Simulation summary

When the complex formed by Ga replacing Al and Cu at an interstitial site (Ga(Al)–Cu(i)) in sapphire (Al2O3) (charge +2, spin 1/2, about C1 symmetry, nucleus: Cu with 6 O at 1.90 to 2.04 Å and 2 Al at 2.24 to 2.25 Å, part of the defect and with the most spin) is calculated with PBEsol on HSE06 geometries (remark: transition-metal guests' couplings missed their lab check; much of the isotropic part may be the PAW potential's error; the orbital term is left out, and may be large), the isotropic ⁶³Cu hyperfine coupling a is -155 MHz.